Computed values

aminated monoclinic HfO2(001), with 3.8 bridging NH2 and 3.8 bridging OH per nm², then modified (added HF: 0.9 per nm²), recoil ejection of Hf(NH3) from the surface, kick away from the surface along its normal, on Hf(NH₃) as a whole, 5 Hf-O and 1 Hf-F anchoring bonds, Hf 2.72 Å below the topmost atom, 1.06 nm² cell, 0 K
functional: RPBE on r2SCAN geometries
remark: not checked against measurements
unrelaxed removal energy of neutral Hf(NH₃) (all atoms fixed): 22.14 eV